Within r2SCAN+rVV10, the reaction NH2* → NH* + H* (ligand's decomposition on a metal; following NH3 → NH2* + H) on clean copper (111) surface (lateral cell area of 0.88 nm²) is found to have a transition-state interatomic distance of the N–H bond broken in the reaction of 1.60 angstrom and a lower bound on the imaginary frequency of the transition state of 1132 1/cm.